Task: estimate the LDA result for HfZrIr2Co2In2 (No. 115) (remark: without LO-TO splitting).
Answer: highest zone-center phonon frequency 224 cm-1

Q: What does PET-MAD-S 1.6 (machine-learned potential) give for Ba5SrLa2Sn8 (I4/mmm) (remark: without LO-TO splitting)?
A: The highest zone-center phonon frequency is 139 cm-1.